Computed values

Task: estimate the DFT-PBE result for Al6SbAs5 in P3m1.
Answer: direction-averaged hole mass mh (harmonic mean) 0.286 mₑ

Q: What does DFT-PBEsol give for GeSiO4 in F-43m, #216 (remark: doubtful)?
A: The direction-averaged hole mass mh (harmonic mean) is 1.700 mₑ.